crystal; symmetry; case; measured; functional; remark; result
TaVRh6; P4/mmm; substitutional titanium impurity at the tantalum site (Ti(Ta)), substituted fraction x = 1/4; -; TM; doubtful: it includes the strain energy of another functional's geometry; energy of substitution -0.26 eV
BaTiO3; C2/c; (001) facet, thickness t = 11.9 Å; BaTiO3 (phase not stated): electron affinity = 3.82 eV (conduction band minimum relative to vacuum); hybrid DFT (HSE06); -; electron affinity 1.14 eV
MgCdSeTe; R3m; (11-20) facet, thickness t = 6.6 Å; -; HISS+SOC; doubtful: it includes the strain energy of another functional's geometry; γ_surf 0.37 J/m²
Nb12Bi3Sb; Fm-3; -; -; MS2; doubtful: it includes the strain energy of another functional's geometry; energy of mixing ΔE_mix (reference states: Nb3Bi and Nb3Sb, both in space group Pm-3n) 0.362 meV per atom